Computed values

crystal & symmetry & system & functional & remark & result \\
\hline
MoAlN2 & P3m1 & C substituting for N (next to 3 Al and 1 Mo), 5.56% C & DFT-r2SCAN & - & average distance from the dopant site to its 4 nearest neighbors 1.948 Å \\
Hg$_2$Zn$_5$S$_6$Te & R3m, No. 160 & $\mathrm{F_{S}}$ (site 2 of 6), 1 out of 18 & DFT-r2SCAN & doubtful: the result may have an error that comes from the set-up or the analysis & average distance from the dopant site to its 4 nearest neighbors 2.756 Å \\
CaF2-type nickel disilicide & - & $\mathrm{Co_{Si}}$, 1 out of 32 & DFT-r2SCAN & doubtful: a label or description may not fit the structure that was computed & average distance from the dopant site to its 4 nearest neighbors 2.492 Å \\
Cs$_3$IrO$_4$ & I4/mmm, No. 139 & $\mathrm{Ru_{Ir}}$, 1 out of 4 & DFT-r2SCAN & doubtful: the run may have ended in a false, metastable or unconverged electronic or spin state & average distance from the dopant site to its 4 nearest neighbors 1.836 Å \\
Cu2ZnGeTe4 & I-42m & V substituting for Ge, 1 in 5 & DFT-r2SCAN & doubtful: the k-mesh, or the interpolation on it, may be too coarse & average distance from the dopant site to its 4 nearest neighbors 2.636 Å \\
α-quartz SiO2 & P3221 & Au substituting for Si, 16.7% Au & DFT-r2SCAN & - & average distance from the dopant site to its 4 nearest neighbors 1.957 Å; ΔV$_{atom}$/V$_{atom}$ 3.245 % \\
infinite-layer SrCuO$_2$ & P4/mmm, No. 123 & $\mathrm{Si_{Cu}}$, 12.5% Si doping & DFT-r2SCAN & - & average distance from the dopant site to its 4 nearest neighbors 1.617 Å; ΔV$_{atom}$/V$_{atom}$ 4.293 % \\
M-gadolinium niobate & - & $\mathrm{Ru_{Nb}}$, 1 out of 4 & DFT-PBEsol & doubtful: a missing or small moment may come from starting with too little spin, or none & average distance from the dopant site to its 4 nearest neighbors 1.865 Å \\
chalcopyrite CuBS$_2$ & - & $\mathrm{Se_{B}}$, 1 out of 10 & DFT-r2SCAN & doubtful: a label or description may not fit the structure that was computed & average distance from the dopant site to its 4 nearest neighbors 2.473 Å \\
Au$_4$In$_5$Sn$_3$ & I$\bar{4}$2m, No. 121 & $\mathrm{Hg_{In}}$ (site 3 of 3), 20% Hg doping & DFT-r2SCAN & - & average distance from the dopant site to its 4 nearest neighbors 2.954 Å \\
BaAg2F8 & I422 & Cu substituting for Ag, 1 in 6 & DFT-HSE06 & - & average distance from the dopant site to its 4 nearest neighbors 1.749 Å; ΔV$_{atom}$/V$_{atom}$ -2.146 % \\
In4Ga3P3As4 & Cm & Ti substituting for In (next to 3 As and 1 P), 1 in 12 & DFT-r2SCAN & doubtful: the k-mesh, or the interpolation on it, may be too coarse & average distance from the dopant site to its 4 nearest neighbors 2.467 Å \\